Formula  Symmetry  Functional  Result
NiFe$_{2}$Ti$_{3}$P$_{6}$O$_{24}$  R3, #146  r2SCAN+U with the gap of HSE06, with independent particles  film extinction coefficient at 193 nm 0.51; n$_{film}$(193 nm) 1.73
Tm4ZrN5  C2/m  r2SCAN, with independent particles  film extinction coefficient at 193 nm 1.13; n$_{film}$(193 nm) 2.47; film thickness required to reach an optical density of 3 at 193 nm 91 nm
Bi$_{6}$La$_{5}$Sr  C2/m, #12  r2SCAN+rVV10, with independent particles  film extinction coefficient at 193 nm 2.23; n$_{film}$(193 nm) 1.23
Ruddlesden-Popper Mo$_{2}$Sr$_{3}$O$_{7}$  I4/mmm, #139  r2SCAN, with independent particles  film extinction coefficient at 193 nm 0.76; n$_{film}$(193 nm) 2.18; film thickness required to reach an optical density of 3 at 193 nm 137 nm
RuBi$_{6}$O$_{12}$  R$\bar{3}$, #148  r2SCAN, with independent particles  film extinction coefficient at 193 nm 1.49; n$_{film}$(193 nm) 2.11
Cu$_{7}$CaO$_{12}$  Im$\bar{3}$, #204  r2SCAN, with independent particles  film extinction coefficient at 193 nm 0.45; n$_{film}$(193 nm) 0.87
rhombohedral Bi  R-3m  r2SCAN+D4, with independent particles  film extinction coefficient at 193 nm 1.28; n$_{film}$(193 nm) 0.93
Li2MgSi  P-43m  r2SCAN with the gap of HSE06, with independent particles  film extinction coefficient at 193 nm 2.16; n$_{film}$(193 nm) 0.47
Bi$_{4}$Pb$_{7}$Se$_{13}$  C2/m, #12  r2SCAN+rVV10 with the gap of HSE06, with independent particles  film extinction coefficient at 193 nm 1.68; n$_{film}$(193 nm) 0.90
Fe3Pd8  C2/m  r2SCAN, with independent particles  film extinction coefficient at 193 nm 1.63; n$_{film}$(193 nm) 0.97; film thickness required to reach an optical density of 3 at 193 nm 69 nm
Cd11In  I41/amd  r2SCAN, with independent particles  film extinction coefficient at 193 nm 1.37; n$_{film}$(193 nm) 0.17
ZrMg$_{2}$Sc$_{3}$  P4/mmm, #123  r2SCAN, with independent particles  film extinction coefficient at 193 nm 2.12; n$_{film}$(193 nm) 0.91; film thickness required to reach an optical density of 3 at 193 nm 54 nm
cubic V$_{2}$AlO$_{4}$  -  r2SCAN, with independent particles  film extinction coefficient at 193 nm 0.30; n$_{film}$(193 nm) 2.62
olivine-type CoCaGeO$_{4}$  -  r2SCAN+U with the gap of HSE06, with independent particles  film extinction coefficient at 193 nm 0.33; n$_{film}$(193 nm) 2.17
AcIr2In2  I4/mmm  r2SCAN+rVV10, with independent particles  film extinction coefficient at 193 nm 1.92; n$_{film}$(193 nm) 1.77
Ta2V3Si  P63/mmc  r2SCAN, with independent particles  film extinction coefficient at 193 nm 2.52; n$_{film}$(193 nm) 1.46
cubic HfO2  Fm-3m  r2SCAN with the gap of HSE06, with independent particles  film extinction coefficient at 193 nm 0.33; n$_{film}$(193 nm) 2.94
Ti2In2N  R-3m  r2SCAN, with independent particles  film extinction coefficient at 193 nm 2.04; n$_{film}$(193 nm) 1.19; film thickness required to reach an optical density of 3 at 193 nm 54 nm
PbTl$_{2}$O$_{4}$  Fd$\bar{3}$m, #227  r2SCAN with the gap of HSE06, with independent particles  film extinction coefficient at 193 nm 1.22; n$_{film}$(193 nm) 2.18
RuO$_{2}$  P4$_{2}$/mnm, #136  r2SCAN, with independent particles  film extinction coefficient at 193 nm 1.29; n$_{film}$(193 nm) 2.11; film thickness required to reach an optical density of 3 at 193 nm 82 nm
InBa$_{2}$O  Cmcm, #63  r2SCAN+rVV10, with independent particles  film extinction coefficient at 193 nm 0.96; n$_{film}$(193 nm) 1.13; film thickness required to reach an optical density of 3 at 193 nm 114 nm
InBi$_{3}$Te$_{4}$  Pm, #6  r2SCAN+rVV10, with independent particles  film extinction coefficient at 193 nm 1.43; n$_{film}$(193 nm) 1.32
Sr4Te3  R-3m  r2SCAN, with independent particles  film extinction coefficient at 193 nm 1.69; n$_{film}$(193 nm) 1.77; film thickness required to reach an optical density of 3 at 193 nm 63 nm
Ca3AgO4  Pm-3m  r2SCAN, with independent particles  film extinction coefficient at 193 nm 0.67; n$_{film}$(193 nm) 1.94; film thickness required to reach an optical density of 3 at 193 nm 158 nm